Computed values

With r2SCAN+rVV10, we obtain for a C atom (in a molecule with no bond to the surface; bonded to 3 H and Si; one of 3 alike) of intact adsorbed SiMe3(NMe2) on SiO2 (amorphous, 4.1 surface OH per nm²) (adsorbate coverage of 0.69 per nm²) (remark: one small patch, and a learned potential made the glass; the surface is metastable, as it has a lower form) a length of the C–H bond of 1.09 angstrom, a length of the C–Si bond of 1.86 angstrom and a height above the topmost non-hydrogen atom of the adsorbate-free surface of -0.2 angstrom.

With r2SCAN+rVV10, we obtain for a C atom (in C4H8O; bonded to 2 H and 2 C; one of 2 alike) of reacted butanal (inserted into a surface Si-Si bond) on Si(100)-(2×1), with one OH and one H on each dimer, and every OH on the same side of the row (coverage 0.85 per nm²) (remark: other products may be lower) a length of the C–H bond of 1.09 angstrom, a min. C-C bond distance of 1.52 angstrom, a maximum C–C bond length of 1.53 angstrom and a height above the topmost non-hydrogen atom of the adsorbate-free surface of 2.4 angstrom.